Q: What does DFT-r2SCAN give for a Ga dangling bond (backed by three N) with added F near the interface of Al2O3 on Al0.25Ga0.75N(0001) (0.8 Å into the Al0.25Ga0.75N from its (0001) gallium-face interface with Al2O3 (interface 1)) (remark: one site in one model; the site was built around H, so may be tight; a lower structure may be missing; the passivant also bonds to other atoms; not checked against measurements)?
A: The binding energy (positive if bound) relative to interstitial F 5.1 Å into the Al0.25Ga0.75N (Fermi level at the VBM of Al0.25Ga0.75N) is 2.01 eV, the binding energy (positive if bound) relative to interstitial F 5.1 Å into the Al0.25Ga0.75N (Fermi level at mid-gap of Al0.25Ga0.75N) is 3.69 eV and the binding energy (positive if bound) relative to interstitial F 5.1 Å into the Al0.25Ga0.75N (Fermi level at the CBM of Al0.25Ga0.75N) is 3.03 eV.